{"compound": "monoclinic SrV₂O₆", "space_group": "C2/m", "method": "DFT-HSE06", "computed maximum bandgap in the neighbourhood of the Fermi energy [eV]": 3.989, "computed E_LUMO − E_HOMO [eV]": 3.989}
{"compound": "monoclinic Mg₃Zn₄O₇", "space_group": "C2", "system": "neutral O monovacancy (V_O) (site 2 of 4), 28-atom cell", "method": "DFT-r2SCAN", "average nearest-neighbor outward relaxation at the defect site [Å]": -0.153, "displacement d_max of the most displaced host atom [Å]": 0.240}
{"compound": "double perovskite Ca₂CoTeO₆(010) slab", "system": "5.6 Å film", "method": "DFT-PBEsol", "remark": "doubtful", "E_surf [J/m²]": 0.9}
{"compound": "monoclinic Rh₃Cu", "space_group": "C2/m", "method": "DFT-PBEsol", "N(E) within ~0.4 eV of E_F [states/eV per atom]": 1.457}
{"compound": "cubic NbSi(001) slab", "space_group": "P2₁3", "system": "7.5 Å film", "method": "DFT-r2SCAN", "N(E) within ~0.2 eV of E_F [states/eV per atom]": 0.548}
{"compound": "tetragonal Sc₂Cu₂Zn", "space_group": "P4/mbm", "system": "Ag atom occupying a Zn lattice site (Ag_Zn), 1 in 6", "method": "SG4", "N(E) within ~0.4 eV of E_F [states/eV per atom]": 0.811}
{"compound": "monoclinic BiIn₃Se₆", "space_group": "P2₁/m", "method": "HSE06+D3(BJ)", "computed maximum bandgap in the neighbourhood of the Fermi energy [eV]": 1.658, "computed E_LUMO − E_HOMO [eV]": 1.658}
{"compound": "cubic MnCo₂Al", "space_group": "Fm3̄m", "system": "As atom occupying an Al lattice site (As_Al), 1 in 8", "method": "MACE-MPA-0 (machine-learned potential)", "ΔE_sub [eV]": 0.6}
{"compound": "Y5Si3", "space_group": "Fmmm", "system": "Ge substituting for Si (10-fold site), 1 in 12", "method": "optB88-vdW", "N(E) within ~0.4 eV of E_F [states/eV per atom]": 1.098}
{"compound": "orthorhombic YPt₅Pd₂", "space_group": "Pbam", "system": "Cu atom occupying a Pd lattice site (Cu_Pd), 1 in 8", "method": "DFT-r2SCAN", "lattice parameter along the a axis [Å]": 5.641, "unit cell dimension b [Å]": 11.48, "lattice parameter c [Å]": 3.988, "average distance from the impurity site to the 12 nearest atoms [Å]": 2.818, "ΔV_atom/V_atom [%]": -0.419}
{"compound": "orthorhombic Sc₂CoAs", "space_group": "Amm2", "method": "DFT-r2SCAN", "N(E) within ~0.4 eV of E_F [states/eV per atom]": 0.686}
{"compound": "CdZn4Se4Te", "space_group": "R3m", "system": "(11-20) surface, 8.2 Å film", "method": "DFT-HSE06", "electron affinity (EA) [eV]": 3.6}
{"compound": "Ti4Co7Ge3Si3", "space_group": "R3m", "system": "Au substituting for Co (12-fold site), 1 in 14", "method": "DFT-HSE06", "remark": "doubtful: the cells may differ in a second way, such as a distortion that only some of them made, so their differences needn't come from the stated change", "N(E) within ~0.4 eV of E_F [states/eV per atom]": 0.401}
{"compound": "vacancy-ordered double perovskite Cs2HfBr6", "space_group": "Fm-3m", "system": "(111) surface, 12.4 Å film", "method": "PET-OMAD-S (machine-learned potential)", "E_surf [J/m²]": 0.0}
{"compound": "monoclinic TiNiSi₄", "space_group": "C2/m", "system": "neutral Ni antisite on the Si site (Ni_Si) (next to 3 Si and 4 Ti), 36-atom cell", "method": "HSEsol", "N(E) within ~0.4 eV of E_F [states/eV per atom]": 0.286}
{"compound": "Hf2Zr2N3", "space_group": "Cm", "system": "S substituting for N (site 3 of 6), 1 in 18", "method": "DFT-HSE06", "N(E) within ~0.4 eV of E_F [states/eV per atom]": 0.356}
{"compound": "orthorhombic Zn₄STe₃", "space_group": "Amm2", "system": "neutral Te self-interstitial (Teᵢ), 32-atom cell, from the pure elements", "method": "DFT-PBEsol", "E_f [eV]": 1.8}
{"compound": "rhombohedral CoB₂SnO₆", "space_group": "R3̄", "system": "P atom occupying an O lattice site (P_O), 1 in 18", "method": "DFT (LDA)", "computed E_LUMO − E_HOMO [eV]": 0.000}
{"compound": "cubic NbW₃", "space_group": "Fm3̄m", "system": "neutral W monovacancy (V_W) (next to 4 Nb and 4 W), 32-atom cell, W-rich", "method": "DFT-HSE06", "remark": "doubtful: it includes the strain energy of another functional's geometry", "E_f [eV]": 4.2}
{"compound": "monoclinic Ag₂SnSe₂Te", "space_group": "Cm", "system": "Bi atom occupying a Te lattice site (Bi_Te), 1 in 6", "method": "optB88-vdW", "remark": "doubtful: it includes the strain energy of another functional's geometry", "ΔE_sub [eV]": 0.7}
{"compound": "C40 TiSi2", "space_group": "P6222", "system": "(0001) surface, 6.5 Å film", "method": "HSE03", "N(E) within ~0.2 eV of E_F [states/eV per atom]": 0.613}
{"compound": "trigonal Hg₃S₂Se(112̄0) slab", "space_group": "P3m1", "system": "4.2 Å film", "method": "WC", "valence band maximum below the vacuum level [eV]": 5.4}
{"compound": "SnSeTe", "space_group": "Pnma", "method": "DFT-r2SCAN", "N(E) within ~0.4 eV of E_F [states/eV per atom]": 0.188}
{"compound": "Y3NiZn2Al3", "space_group": "P-62m", "system": "(10-10) surface, 12.0 Å film", "method": "BLYP", "remark": "doubtful: it includes the strain energy of another functional's geometry", "E_surf [J/m²]": 1.1}